Computed values

[r²SCAN] ditantalum carbide (space group P3̄m1), Pd dopant on a C site, rich limits from the elemental reference phases or the onset of spontaneous vacancy formation, neglecting secondary compound phases (remark: not checked against measurements): defect formation energy of dissolved Pd, Ta-rich chemical potentials, bulk Pd reference = 4.94 eV, defect formation energy of dissolved Pd, C-rich chemical potentials, bulk Pd reference = 7.13 eV